Calculated properties

Task: estimate the r2SCAN-D4//ωB97X-D3(BJ) result for gaseous Mo(allyl)(CO) (name: (allyl)(carbonyl)molybdenum) (remark: a ground state's spin is unsure).
Answer: electronic energy difference E(quartet) − E(doublet) 0.04 eV and electronic energy of the sextet relative to the doublet 0.31 eV

Task: estimate the B2GP-PLYP-D3(BJ)//ωB97X-D3(BJ) result for gaseous RuCpMe⁻ (doublet, anion of: (cyclopentadienyl)(methyl)ruthenium) (remark: a ground state's spin is unsure; spin-contaminated).
Answer: electronic energy difference E(quartet) − E(doublet) 0.20 eV

Q: What does ωB97M-V//ωB97X-D3(BJ) give for gaseous Ir(iPr-amd)⁻ (doublet, rearranged, anion of: (N,N'-diisopropylacetamidinato)iridium) (remark: a ground state's spin is unsure)?
A: The electronic energy difference E(quartet) − E(doublet) is 0.04 eV.

Q: What does r2SCAN-D4//ωB97X-D3(BJ) give for gaseous IrF5⁻ (doublet, anion of: iridium pentafluoride)?
A: The electronic energy difference E(quartet) − E(doublet) is 0.09 eV.

Q: What does ωB97M-V//ωB97X-D3(BJ) give for gaseous Fe(CO)4(OH2)⁺ (doublet, cation of: aquatetracarbonyliron)?
A: The electronic energy difference E(quartet) − E(doublet) is 0.45 eV.

Task: estimate the PBE0-D3(BJ)//ωB97X-D3(BJ) result for gaseous RhMeCl2⁺ (doublet, cation of: dichloro(methyl)rhodium) (remark: a ground state's spin is unsure).
Answer: electronic energy difference E(quartet) − E(doublet) -0.09 eV

Q: What does ωB97M-V//ωB97X-D3(BJ) give for gaseous Rh(NH2)⁻ (doublet, anion of: amidorhodium) (remark: spin-contaminated)?
A: The electronic energy difference E(quartet) − E(doublet) is 0.26 eV.

Q: What does PBE0-D3(BJ)//ωB97X-D3(BJ) give for gaseous LaCp⁻ (doublet, anion of: (cyclopentadienyl)lanthanum)?
A: The electronic energy difference E(quartet) − E(doublet) is 0.35 eV.